Simulation summary

RPBE//rev-vdW-DF2 predicts that the reaction Ru(chd)(CO)3* → Ru(chd)(CO)2* + CO* on Ru(0001) (chd: 1,3-cyclohexadiene) (remark: this method puts whole depositions too far uphill) has a reaction energy (each species adsorbed separately) of -0.77 eV.